V_O + N near the interface of a-Hf0.5Zr0.5O2 on a-SiO2, 1.2 Å into the amorphous Hf0.5Zr0.5O2 from interface 1 by HSE (remark: one site in one model; the passivant doesn't stay bonded at the defect; the defect moves or rebonds away from this site; includes a wider rearrangement of the stack; an unsure charge correction; this method missed its lab check) → (+5/+4) charge transition level above the VBM of amorphous Hf0.5Zr0.5O2 1.60 eV